Calculated properties

C31H16BF13N2 (P1); r2SCAN+rVV10; nearest neighbours (C–H): 1.08 Å; nearest neighbours (C–F): 1.33 Å; nearest neighbours (C–N): 1.35 Å; nearest neighbours (B–F): 1.38 Å; nearest neighbours (C–C): 1.38 Å